Relaxed structures from a DFT study of these cases:
- C on N's site with added H near the interface of Si3N4 on the polar faces of GaN
- C on N's site near the interface of Si3N4 on the polar faces of GaN

They can include metastable forms and reference structures, such as a clean host or a free molecule. Learned potentials proposed many of the starting structures, and made any amorphous part.

A periodic cell (CGa75H22N145Si50, charge +1, net moment 1 μB), relaxed in r2SCAN:
293
Lattice="11.4786 0 0 -0.4415 11.4701 0 -0.2932 -0.2245 23.9293" pbc="T T T"
H 7.233 10.313 0.015
N 10.161 1.231 0.439
N 0.031 6.631 0.542
N 9.182 4.404 0.683
N 6.99 1.968 0.783
N 3.837 2.716 0.837
N 0.757 3.568 0.837
N 6.129 4.983 0.758
N 2.168 8.861 0.815
N 10.537 9.638 0.768
N 4.3 11.094 0.78
N 1.683 0.446 0.897
N 3.05 5.777 0.913
N 8.3 7.357 0.916
N 5.261 8.083 0.878
N 7.415 10.408 1.003
Ga 8.731 2.501 1.252
Ga 10.126 7.844 1.342
Ga 9.228 10.973 1.312
Ga 6.532 0.279 1.448
Ga 0.375 1.699 1.373
Ga 5.696 3.174 1.409
Ga 10.943 4.879 1.421
Ga 4.775 6.271 1.41
Ga 1.761 7.049 1.373
Ga 0.833 10.166 1.381
Ga 3.398 0.909 1.467
Ga 2.571 4.061 1.474
Ga 7.847 5.563 1.455
Ga 3.918 9.342 1.489
Ga 6.998 8.619 1.55
N 0.355 1.745 3.337
N 8.795 2.506 3.262
N 10.968 4.835 3.334
N 1.695 7.094 3.342
N 10.108 7.852 3.299
N 0.817 10.129 3.345
N 9.221 10.942 3.286
N 6.532 0.202 3.395
N 3.473 0.952 3.405
N 5.653 3.263 3.362
N 2.57 4.009 3.405
N 7.874 5.552 3.37
N 4.809 6.319 3.368
N 3.908 9.368 3.403
N 7 8.616 3.451
Ga 1.681 0.454 3.995
Ga 10.086 1.238 3.994
Ga 7.013 2 3.963
Ga 3.905 2.74 4.033
Ga 0.799 3.516 4.005
Ga 9.209 4.269 3.979
Ga 6.102 5.032 4.015
Ga 3.025 5.812 3.992
Ga -0.055 6.605 4.012
Ga 8.351 7.339 4.009
Ga 2.125 8.869 4.022
Ga 10.528 9.652 3.969
Ga 7.456 10.432 4
Ga 5.229 8.088 4.051
Ga 4.348 11.159 4.058
N 7.008 1.993 5.927
N 9.22 4.276 5.922
N 6.111 5.037 5.948
N 3.025 5.81 5.946
N 8.347 7.349 5.941
N 10.533 9.657 5.922
N 7.457 10.422 5.945
N 1.689 0.461 5.959
N 10.094 1.227 5.953
N 3.902 2.748 5.976
N 0.811 3.514 5.953
N -0.059 6.584 5.95
N 5.223 8.097 5.976
N 2.131 8.881 5.965
N 4.344 11.163 5.995
Ga 6.563 0.213 6.598
Ga 3.449 0.969 6.622
Ga 0.38 1.735 6.625
Ga 8.764 2.499 6.586
Ga 5.676 3.251 6.594
Ga 2.578 4.029 6.604
Ga 10.979 4.795 6.591
Ga 7.885 5.556 6.551
Ga 4.789 6.305 6.603
Ga 1.714 7.09 6.596
Ga 10.108 7.883 6.586
Ga 7.004 8.63 6.562
Ga 3.898 9.373 6.612
Ga 0.809 10.155 6.622
Ga 9.216 10.913 6.608
N 8.761 2.501 8.535
N 5.668 3.242 8.542
N 10.995 4.798 8.544
N 7.88 5.558 8.469
N 4.796 6.295 8.548
N 1.726 7.093 8.536
N 10.131 7.913 8.517
N 6.99 8.639 8.486
N 3.895 9.362 8.55
N 6.55 0.201 8.556
N 3.448 0.974 8.574
N 0.392 1.734 8.596
N 2.58 4.026 8.56
N 0.823 10.157 8.595
N 9.217 10.912 8.57
Ga 9.2 4.311 9.126
Ga -0.051 6.611 9.133
Ga 8.337 7.36 9.125
Ga 5.248 8.091 9.144
Ga 10.087 1.234 9.191
Ga 6.995 1.983 9.186
Ga 3.902 2.757 9.214
Ga 0.835 3.522 9.24
Ga 6.141 5.024 9.158
Ga 3.024 5.807 9.2
Ga 2.141 8.864 9.22
Ga 7.44 10.391 9.184
Ga 4.322 11.147 9.171
Ga 1.712 0.453 9.281
Ga 10.548 9.678 9.27
C 8.356 7.384 11.039
N 10.07 1.249 11.133
N 9.204 4.323 11.054
N 6.136 4.971 11.114
N 3.022 5.804 11.15
N -0.024 6.638 11.067
N 5.233 8.062 11.084
N 4.274 11.105 11.11
N 6.992 1.966 11.158
N 3.894 2.76 11.172
N 0.831 3.535 11.244
N 2.149 8.84 11.184
N 7.417 10.418 11.153
N 1.728 0.446 11.27
N 10.58 9.761 11.345
Ga 10.956 4.874 11.628
Ga 10.089 7.902 11.65
Ga 6.473 0.164 11.713
Ga 8.773 2.563 11.696
Ga 7.874 5.64 11.692
Ga 4.817 6.26 11.701
Ga 7.01 8.585 11.7
Ga 3.935 9.294 11.745
Ga 5.667 3.22 11.769
Ga 1.7 7.055 11.809
Ga 9.12 11.007 11.833
Ga 3.498 0.976 11.858
Ga 0.351 1.72 11.853
Ga 2.609 4.057 11.915
Ga 0.944 10.124 11.991
H 0.205 1.527 13.392
N 6.091 -0.022 13.546
H 3.804 1.135 13.453
N 8.941 2.955 13.555
N 10.786 5.216 13.584
N 5.016 6.108 13.61
N 6.966 8.309 13.63
N 8.105 5.787 13.657
N 10.036 7.849 13.684
N 2.959 4.273 13.806
N 1.433 7.107 13.755
N 4.057 8.687 13.758
N 9.012 -0.002 13.934
N 5.576 3.133 13.867
H -0.023 4.533 13.992
H 10.236 8.79 14.033
N 1.55 9.788 13.968
H 6.551 3.367 14.087
Si 9.147 4.566 14.096
H 4.267 9.629 14.127
Si 8.331 7.398 14.175
Si 5.482 7.62 14.21
Si -0.142 6.761 14.31
H 0.444 2.66 14.44
Si 4.572 4.647 14.359
Si 2.401 8.334 14.496
H 9.313 10.993 14.488
Si 5.572 1.315 14.557
Si 6.947 11.17 14.618
Si 8.818 1.713 14.71
N 0.545 3.405 15.138
N 7.237 1.37 15.273
Si 2.171 3.901 15.271
Si 0.911 10.589 15.263
N 1.511 0.796 15.507
N 10.676 10.605 15.67
N 9.212 4.317 15.761
N 4.642 0.445 15.905
N 10.093 1.82 15.904
N 3.355 2.732 15.853
N 5.696 7.637 15.923
N 8.483 7.874 15.859
N 6.584 10.172 15.934
N -0.377 6.769 16.035
N 4.714 4.82 16.093
Si 10.617 3.441 16.178
N 2.808 8.031 16.185
Si -0.117 0.78 16.274
Si 3.013 1.166 16.283
H 9.048 5.1 16.38
N 1.955 5.246 16.403
Si 7.034 8.59 16.45
Si 9.807 7.568 16.917
Si 4.38 7.917 16.919
N 1.297 10.023 16.906
Si 5.267 10.86 16.924
Si 4.54 3.329 16.983
H 6.417 2.042 17.062
Si 3.454 5.383 17.207
Si 0.509 5.724 17.18
Si -0.357 10.178 17.305
N 4.25 9.568 17.543
N 11.082 4.185 17.623
Si 2.516 9.158 17.616
N 5.691 2.342 17.721
H 6.815 6.028 17.84
N 2.582 1.344 17.929
N 10.312 8.896 17.949
N -0.154 0.295 17.995
N 9.4 6.414 18.096
N 4.066 6.684 18.113
N 6.856 0.11 18.179
N 3.495 3.988 18.199
N 7.092 8.755 18.16
H 2.032 0.603 18.338
H 8.748 2.121 18.64
N 0.609 6.728 18.604
Si 7.926 5.973 18.803
Si 2.67 2.719 18.94
Si 7.372 10.348 18.887
N 9.642 2.186 19.122
Si 10.064 3.865 19.063
Si 5.915 1.26 19.156
N 8.359 4.409 19.344
N 2.108 8.835 19.345
Si 10.36 0.666 19.419
Si 10.569 6.493 19.386
N 8.981 10.653 19.508
Si 6.505 8.113 19.726
Si 10.112 9.281 19.654
Si 4.282 6.263 19.834
N 4.977 -0.08 19.956
N 1.302 3.015 19.976
Si 1.611 7.254 19.954
N 3.813 2.287 20.122
N 10.933 4.958 20.087
N 5.431 4.888 20.17
N 2.57 5.845 20.284
N 7.501 6.847 20.253
N 9.903 7.755 20.325
N 4.897 7.91 20.281
N 6.64 9.742 20.323
N 6.399 2.459 20.374
Si 7.117 4.02 20.441
N 2.141 0.306 20.51
Si 1.133 4.641 20.621
N -0.027 9.875 20.607
Si 1.719 10.051 20.59
Si 3.775 0.727 20.797
Si 4.895 3.356 20.756
Si 4.783 9.724 20.809
N 10.987 0.923 21.135
Si 1.127 1.582 21.056
H -0.388 10.69 21.119
Si 8.695 7.36 21.476
H 0.169 8.222 21.53
N 0.709 7.357 21.571
N 3.137 9.866 21.684
Si 7.263 10.085 21.921
N 8.362 0.278 22.148
N 7.363 4.291 22.177
N 0.784 4.82 22.334
N 8.21 8.737 22.323
N 4.509 3.634 22.414
N 9.55 6.014 22.365
N 5.532 10.137 22.41
H 7.561 0.816 22.501
N 4.075 0.93 22.474
Si 9.8 1.251 22.497
N 10.121 3.027 22.518
N 1.666 2.276 22.551
H 5.494 6.115 22.558
Si -0.162 6.229 22.653
Si 8.968 4.388 22.839
Si 5.788 4.718 22.938
Si 3.429 2.397 23.045
Si 0.373 3.34 23.044
Si 4.054 10.82 22.96
H 1.934 8.629 23.722
H 10.164 9.394 23.677
H 7.951 7.29 23.835
H 5.009 7.918 23.788

A periodic cell (CGa75H22N145Si50, charge +1, net moment 1 μB), relaxed in r2SCAN:
293
Lattice="11.4786 0 0 -0.4415 11.4701 0 -0.2932 -0.2245 23.9293" pbc="T T T"
H 7.235 10.291 0.024
N 10.159 1.233 0.441
N 0.032 6.631 0.545
N 9.182 4.405 0.687
N 1.684 0.436 0.84
N 6.99 1.967 0.792
N 3.837 2.717 0.839
N 0.762 3.566 0.836
N 6.131 4.983 0.767
N 2.167 8.859 0.824
N 10.537 9.635 0.779
N 4.299 11.096 0.782
N 3.057 5.777 0.872
N 8.301 7.356 0.93
N 5.264 8.082 0.893
N 7.413 10.403 1.011
Ga 8.735 2.498 1.247
Ga 10.132 7.84 1.347
Ga 9.229 10.972 1.31
Ga 6.528 0.275 1.445
Ga 0.398 1.681 1.357
Ga 5.691 3.172 1.406
Ga 10.95 4.874 1.415
Ga 4.756 6.266 1.412
Ga 1.781 7.035 1.362
Ga 0.839 10.183 1.377
Ga 3.371 0.905 1.456
Ga 2.58 4.082 1.466
Ga 7.846 5.561 1.462
Ga 3.915 9.341 1.488
Ga 6.997 8.615 1.563
N 0.354 1.739 3.334
N 8.795 2.499 3.263
N 10.97 4.827 3.332
N 1.696 7.089 3.344
N 10.106 7.843 3.312
N 9.216 10.935 3.291
N 6.53 0.198 3.399
N 3.47 0.95 3.403
N 5.651 3.261 3.365
N 2.57 4.003 3.406
N 7.876 5.547 3.383
N 4.814 6.318 3.38
N 3.906 9.366 3.408
N 0.812 10.124 3.351
N 7 8.612 3.469
Ga 1.679 0.448 3.985
Ga 10.09 1.232 3.985
Ga 7.01 1.998 3.953
Ga 3.9 2.734 4.026
Ga 0.804 3.505 3.994
Ga 9.216 4.259 3.969
Ga 6.099 5.029 4.012
Ga 3.026 5.806 3.98
Ga -0.046 6.594 4.003
Ga 8.35 7.334 4.014
Ga 2.117 8.863 4.013
Ga 10.529 9.648 3.965
Ga 7.453 10.431 4.002
Ga 5.222 8.085 4.054
Ga 4.34 11.159 4.05
N 7.003 1.991 5.924
N 9.228 4.257 5.918
N 3.029 5.801 5.946
N -0.052 6.566 5.947
N 10.524 9.644 5.925
N 1.684 0.452 5.959
N 10.093 1.211 5.951
N 3.902 2.742 5.978
N 0.814 3.501 5.952
N 6.113 5.034 5.955
N 8.343 7.339 5.969
N 5.219 8.099 5.992
N 2.12 8.874 5.962
N 7.445 10.414 5.959
N 4.335 11.162 5.994
Ga 7.892 5.528 6.527
Ga 7.001 8.621 6.549
Ga 6.548 0.217 6.59
Ga 3.438 0.967 6.619
Ga 0.377 1.724 6.62
Ga 8.763 2.477 6.572
Ga 5.671 3.247 6.59
Ga 2.578 4.021 6.597
Ga 10.986 4.778 6.582
Ga 4.788 6.301 6.597
Ga 1.722 7.082 6.583
Ga 10.125 7.866 6.563
Ga 3.879 9.379 6.603
Ga 0.8 10.148 6.618
Ga 9.21 10.901 6.606
N 8.758 2.446 8.527
N 5.658 3.261 8.544
N 11.002 4.776 8.542
N 7.909 5.469 8.452
N 1.767 7.085 8.529
N 10.209 7.876 8.497
N 6.805 8.801 8.49
N 3.829 9.392 8.542
N 6.507 0.247 8.551
N 3.427 0.977 8.576
N 0.382 1.722 8.596
N 2.578 4.018 8.562
N 4.803 6.298 8.55
N 0.788 10.151 8.592
N 9.2 10.885 8.571
Ga 9.234 4.204 9.131
Ga 0.038 6.569 9.145
Ga 10.093 1.2 9.201
Ga 6.976 2.006 9.19
Ga 3.896 2.751 9.214
Ga 0.84 3.499 9.245
Ga 6.141 5.029 9.172
Ga 3.036 5.786 9.205
Ga 8.707 6.998 9.214
Ga 5.106 8.107 9.16
H 7.353 8.257 9.157
Ga 2.1 8.873 9.229
Ga 7.412 10.513 9.208
Ga 4.295 11.159 9.18
Ga 1.695 0.439 9.285
Ga 10.53 9.662 9.3
C 8.341 7.381 11.006
N 10.061 1.232 11.141
N 9.199 4.308 11.051
N 6.128 4.972 11.121
N -0.032 6.627 11.062
N 5.204 8.062 11.084
N 4.263 11.101 11.117
N 6.984 1.969 11.16
N 3.889 2.749 11.18
N 0.827 3.523 11.249
N 3.015 5.793 11.163
N 2.131 8.833 11.188
N 7.405 10.43 11.159
N 1.709 0.429 11.268
N 10.563 9.752 11.326
Ga 6.459 0.169 11.721
Ga 8.771 2.551 11.71
Ga 10.95 4.869 11.653
Ga 7.865 5.632 11.725
Ga 4.808 6.258 11.706
Ga 10.079 7.902 11.742
Ga 6.996 8.586 11.681
Ga 5.661 3.217 11.768
Ga 1.681 7.049 11.825
Ga 3.911 9.296 11.766
Ga 3.473 0.958 11.871
Ga 0.343 1.705 11.859
Ga 2.605 4.039 11.896
Ga 9.12 10.988 11.867
Ga 0.915 10.106 12.01
H 3.721 1.113 13.448
H 0.204 1.539 13.401
N 6.106 -0.002 13.555
N 8.931 2.947 13.562
N 10.774 5.199 13.588
N 4.998 6.109 13.615
N 6.974 8.3 13.6
N 8.055 5.771 13.665
N 10.006 7.822 13.651
N 2.987 4.255 13.836
N 1.416 7.09 13.759
N 4.05 8.682 13.758
N 9.033 -0.017 13.936
N 5.59 3.129 13.894
H -0.038 4.529 13.997
N 1.551 9.789 13.967
H 6.574 3.369 14.079
Si 9.132 4.57 14.095
Si 8.396 7.424 14.148
H 4.249 9.62 14.142
Si 5.495 7.63 14.204
Si -0.226 6.829 14.276
Si 4.618 4.65 14.389
H 0.457 2.676 14.456
Si 2.382 8.324 14.497
H 9.332 10.953 14.483
Si 5.64 1.323 14.588
Si 6.97 11.152 14.616
Si 8.846 1.701 14.714
N 0.545 3.418 15.158
N 7.273 1.356 15.294
Si 2.142 3.949 15.315
Si 0.89 10.587 15.256
N 1.527 0.8 15.496
N 10.67 10.645 15.685
N 9.195 4.324 15.764
N 4.66 0.488 15.9
N 10.107 1.837 15.91
N 3.331 2.781 15.869
N 5.69 7.646 15.916
N 8.467 7.861 15.861
N 6.583 10.169 15.933
N -0.388 6.786 16.026
N 4.734 4.837 16.11
Si 10.605 3.464 16.187
N 2.804 8.036 16.186
Si -0.101 0.801 16.285
Si 3.024 1.175 16.258
H 9.034 5.118 16.37
N 1.958 5.282 16.419
Si 7.038 8.583 16.451
Si 9.801 7.586 16.904
Si 4.378 7.938 16.913
N 1.289 10.029 16.9
Si 5.277 10.872 16.925
Si 4.565 3.355 17.003
H 6.439 2.064 17.075
Si 3.458 5.411 17.221
Si 0.49 5.764 17.173
Si -0.364 10.196 17.307
N 4.242 9.591 17.526
N 11.081 4.211 17.622
Si 2.507 9.17 17.613
N 5.704 2.359 17.724
H 6.814 6.042 17.843
N 2.597 1.365 17.909
N 10.302 8.915 17.947
N -0.132 0.319 18.009
N 9.399 6.435 18.098
N 4.077 6.706 18.116
N 6.856 0.122 18.177
N 3.497 3.998 18.192
N 7.083 8.766 18.162
H 1.984 0.647 18.273
N 0.604 6.753 18.603
H 8.74 2.14 18.665
Si 7.928 5.99 18.802
Si 2.672 2.726 18.944
Si 7.374 10.36 18.887
N 9.648 2.205 19.119
Si 10.064 3.886 19.061
Si 5.917 1.269 19.167
N 8.358 4.424 19.342
N 2.111 8.85 19.342
Si 10.365 0.686 19.424
Si 10.565 6.514 19.387
N 8.982 10.674 19.503
Si 6.506 8.126 19.731
Si 10.111 9.297 19.652
Si 4.284 6.283 19.844
N 4.981 -0.069 19.955
N 1.303 3.027 19.966
Si 1.607 7.27 19.953
N 3.826 2.295 20.11
N 10.932 4.977 20.084
N 5.427 4.898 20.165
N 2.57 5.858 20.273
N 7.499 6.858 20.256
N 9.898 7.774 20.329
N 4.898 7.926 20.286
N 6.644 9.756 20.325
N 6.406 2.472 20.375
Si 7.121 4.035 20.444
N 2.144 0.324 20.495
Si 1.127 4.654 20.62
N -0.025 9.889 20.603
Si 1.719 10.068 20.585
Si 3.777 0.736 20.797
Si 4.9 3.365 20.762
Si 4.783 9.737 20.813
N 10.99 0.936 21.136
Si 1.13 1.595 21.056
H -0.386 10.701 21.12
Si 8.693 7.373 21.482
H 0.17 8.234 21.53
N 0.708 7.368 21.568
N 3.136 9.883 21.679
Si 7.261 10.098 21.926
N 8.362 0.289 22.147
N 7.363 4.303 22.179
N 0.779 4.83 22.328
N 8.202 8.747 22.33
N 4.514 3.639 22.416
N 9.548 6.026 22.367
N 5.529 10.15 22.411
H 7.563 0.829 22.5
N 4.077 0.942 22.472
Si 9.803 1.26 22.503
N 1.675 2.299 22.537
N 10.121 3.035 22.52
H 5.493 6.12 22.565
Si -0.162 6.238 22.655
Si 8.969 4.396 22.841
Si 5.787 4.724 22.948
Si 3.427 2.406 23.049
Si 0.38 3.351 23.044
Si 4.05 10.831 22.964
H 1.933 8.633 23.731
H 10.168 9.392 23.687
H 7.951 7.287 23.849
H 5.013 7.914 23.802

A periodic cell (CGa75H22N145Si50), relaxed in r2SCAN:
293
Lattice="11.4786 0 0 -0.4415 11.4701 0 -0.2932 -0.2245 23.9293" pbc="T T T"
H 7.243 10.304 0.022
N 10.162 1.232 0.443
N 0.034 6.63 0.545
N 9.184 4.404 0.685
N 1.688 0.434 0.835
N 6.994 1.965 0.789
N 3.84 2.714 0.84
N 0.763 3.565 0.838
N 6.133 4.98 0.763
N 2.169 8.857 0.827
N 10.541 9.637 0.779
N 4.302 11.093 0.784
N 3.058 5.775 0.855
N 8.305 7.356 0.924
N 5.264 8.08 0.889
N 7.418 10.405 1.01
Ga 8.737 2.498 1.253
Ga 10.136 7.842 1.346
Ga 9.234 10.972 1.315
Ga 6.53 0.276 1.449
Ga 0.405 1.678 1.362
Ga 5.694 3.17 1.409
Ga 10.952 4.874 1.419
Ga 4.751 6.262 1.411
Ga 1.788 7.03 1.364
Ga 0.844 10.184 1.385
Ga 3.371 0.903 1.459
Ga 2.585 4.088 1.467
Ga 7.847 5.561 1.458
Ga 3.917 9.339 1.492
Ga 6.998 8.615 1.555
N 0.359 1.741 3.337
N 8.799 2.502 3.266
N 10.971 4.831 3.335
N 1.698 7.091 3.346
N 10.111 7.848 3.304
N 9.224 10.939 3.291
N 6.534 0.198 3.399
N 3.475 0.949 3.407
N 5.656 3.258 3.365
N 2.573 4.003 3.407
N 7.877 5.548 3.374
N 4.816 6.317 3.377
N 3.911 9.366 3.409
N 0.82 10.125 3.357
N 7.003 8.614 3.457
Ga 1.684 0.45 3.993
Ga 10.095 1.236 3.993
Ga 7.015 1.996 3.962
Ga 3.903 2.735 4.03
Ga 0.806 3.509 4
Ga 9.215 4.265 3.977
Ga 6.103 5.029 4.014
Ga 3.027 5.808 3.985
Ga -0.047 6.601 4.01
Ga 8.354 7.336 4.009
Ga 2.124 8.863 4.022
Ga 10.535 9.649 3.971
Ga 7.46 10.429 4.002
Ga 5.23 8.083 4.053
Ga 4.346 11.158 4.057
N 7.012 1.987 5.93
N 9.224 4.269 5.922
N 6.114 5.03 5.95
N 3.025 5.804 5.947
N -0.057 6.578 5.95
N 8.348 7.344 5.942
N 10.535 9.653 5.925
N 7.459 10.418 5.95
N 1.692 0.457 5.965
N 10.098 1.222 5.956
N 3.905 2.742 5.98
N 0.813 3.509 5.955
N 5.225 8.095 5.983
N 2.132 8.877 5.97
N 4.347 11.16 6
Ga 7.889 5.548 6.546
Ga 6.565 0.208 6.599
Ga 3.45 0.965 6.626
Ga 0.384 1.731 6.628
Ga 8.768 2.493 6.587
Ga 5.678 3.244 6.592
Ga 2.58 4.024 6.601
Ga 10.983 4.79 6.591
Ga 4.789 6.298 6.596
Ga 1.715 7.085 6.594
Ga 10.113 7.877 6.584
Ga 7.007 8.625 6.563
Ga 3.897 9.371 6.612
Ga 0.811 10.151 6.625
Ga 9.221 10.908 6.61
N 8.766 2.492 8.538
N 5.671 3.234 8.543
N 10.997 4.792 8.542
N 7.886 5.547 8.463
N 4.796 6.285 8.543
N 1.727 7.089 8.535
N 10.136 7.907 8.51
N 6.992 8.634 8.491
N 6.552 0.196 8.562
N 3.451 0.967 8.585
N 0.396 1.727 8.604
N 2.581 4.018 8.561
N 3.894 9.361 8.554
N 0.823 10.154 8.599
N 9.221 10.905 8.574
Ga 9.206 4.304 9.128
Ga 6.148 5.019 9.149
Ga -0.052 6.607 9.143
Ga 8.352 7.346 9.118
Ga 5.241 8.082 9.125
Ga 10.091 1.225 9.197
Ga 7.001 1.979 9.189
Ga 3.903 2.754 9.214
Ga 0.834 3.518 9.244
Ga 3.02 5.802 9.197
Ga 2.136 8.859 9.224
Ga 7.447 10.391 9.179
Ga 4.328 11.142 9.178
Ga 1.712 0.445 9.291
Ga 10.549 9.663 9.283
C 8.374 7.363 11.026
N 10.073 1.235 11.141
N 9.21 4.307 11.053
N 6.143 4.966 11.103
N 3.02 5.799 11.146
N -0.021 6.632 11.064
N 5.221 8.052 11.073
N 4.288 11.099 11.129
N 6.998 1.96 11.161
N 3.898 2.757 11.178
N 0.831 3.529 11.243
N 2.147 8.838 11.187
N 7.421 10.411 11.166
N 1.737 0.439 11.294
N 10.585 9.753 11.329
Ga 10.958 4.877 11.644
Ga 7.019 8.555 11.575
Ga 6.49 0.163 11.73
Ga 8.782 2.555 11.702
Ga 7.889 5.631 11.688
Ga 4.815 6.242 11.677
Ga 10.087 7.892 11.727
Ga 3.928 9.284 11.741
Ga 3.511 0.974 11.843
Ga 5.676 3.222 11.764
Ga 1.691 7.048 11.818
Ga 9.141 10.986 11.84
Ga 0.353 1.719 11.861
Ga 2.601 4.056 11.918
Ga 0.931 10.107 12.013
H 0.2 1.533 13.399
H 3.923 1.173 13.478
N 6.123 -0.016 13.568
N 8.938 2.966 13.554
N 10.786 5.205 13.588
N 5.017 6.071 13.589
N 6.957 8.245 13.597
N 8.055 5.777 13.667
N 10.027 7.83 13.658
N 5.572 3.14 13.849
N 2.946 4.261 13.799
N 1.417 7.116 13.751
N 4.053 8.664 13.762
N 9.004 0.031 13.976
H -0.029 4.53 13.998
H 6.951 9.19 13.967
N 1.572 9.815 13.973
H 6.542 3.371 14.091
Si 9.142 4.582 14.087
H 4.266 9.598 14.146
Si 8.462 7.371 14.166
Si 5.412 7.548 14.236
Si 4.553 4.616 14.349
Si -0.201 6.83 14.274
Si 5.49 1.322 14.523
H 0.437 2.66 14.454
Si 2.371 8.334 14.496
H 9.309 11.009 14.516
Si 8.815 1.76 14.735
Si 6.953 11.29 14.689
N 0.547 3.396 15.157
N 7.212 1.442 15.302
Si 2.171 3.897 15.268
Si 0.885 10.596 15.259
N 1.507 0.804 15.509
N 10.661 10.641 15.688
N 3.369 2.721 15.845
N 9.206 4.327 15.755
N 4.626 0.426 15.904
N 10.085 1.843 15.93
N 5.685 7.648 15.922
N 8.466 7.868 15.857
N 6.587 10.164 15.909
N -0.382 6.782 16.026
N 4.708 4.818 16.082
Si 10.615 3.462 16.183
N 2.798 8.036 16.185
Si -0.116 0.804 16.287
Si 3.004 1.163 16.29
H 9.031 5.107 16.375
N 1.954 5.246 16.401
Si 7.039 8.581 16.47
Si 9.812 7.583 16.904
Si 4.363 7.919 16.927
N 1.284 10.029 16.904
Si 5.25 10.852 16.92
H 6.405 2.036 17.045
Si 4.537 3.326 16.98
Si 3.45 5.379 17.203
Si 0.504 5.745 17.164
Si -0.369 10.198 17.308
N 4.243 9.565 17.548
N 11.076 4.206 17.624
Si 2.499 9.162 17.615
N 5.687 2.337 17.714
H 6.81 6.042 17.843
N 2.577 1.347 17.934
N 10.301 8.913 17.948
N -0.151 0.314 18.011
N 9.394 6.434 18.092
N 4.067 6.68 18.109
N 6.847 0.101 18.166
N 3.497 3.988 18.196
N 7.085 8.759 18.167
H 2.024 0.611 18.347
H 8.745 2.135 18.649
N 0.606 6.742 18.597
Si 7.925 5.985 18.801
Si 2.667 2.725 18.942
Si 7.369 10.355 18.891
Si 5.911 1.264 19.148
N 9.639 2.2 19.13
Si 10.062 3.879 19.06
N 8.354 4.419 19.336
N 2.104 8.843 19.346
Si 10.359 0.681 19.429
Si 10.566 6.506 19.378
N 8.975 10.666 19.51
Si 6.5 8.116 19.738
Si 10.108 9.291 19.654
Si 4.277 6.263 19.835
N 4.975 -0.073 19.952
N 1.294 3.022 19.968
Si 1.604 7.26 19.953
N 3.81 2.293 20.123
N 10.925 4.972 20.083
N 5.428 4.891 20.167
N 2.565 5.851 20.279
N 7.499 6.852 20.255
N 9.899 7.764 20.324
N 4.891 7.914 20.28
N 6.636 9.748 20.325
N 6.4 2.463 20.364
Si 7.117 4.026 20.439
N 2.14 0.313 20.513
Si 1.122 4.646 20.62
N -0.031 9.884 20.607
Si 1.715 10.059 20.593
Si 3.774 0.734 20.799
Si 4.896 3.358 20.757
Si 4.777 9.732 20.812
N 10.987 0.93 21.141
Si 1.128 1.592 21.06
H -0.39 10.699 21.121
Si 8.696 7.365 21.479
H 0.165 8.228 21.529
N 0.705 7.363 21.569
N 3.136 9.872 21.683
Si 7.259 10.092 21.925
N 8.361 0.282 22.151
N 7.365 4.293 22.174
N 0.773 4.825 22.327
N 8.204 8.743 22.322
N 4.518 3.631 22.414
N 9.547 6.022 22.367
N 5.527 10.143 22.409
H 7.563 0.82 22.512
N 4.078 0.935 22.474
Si 9.803 1.255 22.508
N 1.676 2.297 22.54
N 10.122 3.03 22.52
H 5.499 6.114 22.561
Si -0.162 6.233 22.657
Si 8.97 4.39 22.84
Si 5.788 4.717 22.945
Si 0.381 3.348 23.048
Si 4.05 10.826 22.967
Si 3.429 2.402 23.05
H 1.934 8.631 23.735
H 10.179 9.398 23.687
H 7.956 7.284 23.843
H 5.008 7.911 23.798
